{"formula": "NHN on Ru(10-11)", "xc": "rev-vdW-DF2", "remark": "this method missed its lab check", "E_form using NH3 gas and H2 gas as references [eV]": 0.37}
{"formula": "F_i in amorphous InGaZnO4 generated with a cooling rate of 270 K/ps", "case": "site of a twofold-coordinated fluoride anion at charge -1, F–Ga and F–In distances of 2.06 and 2.21 Å respectively, Fermi energy at the conduction band edge, with respect to ½F2", "xc": "DFT-HSE06", "remark": "a learned potential made the glass; not checked against measurements; one site in one model; includes a lasting rearrangement of the glass", "formation energy at charge -1 [eV]": -2.98}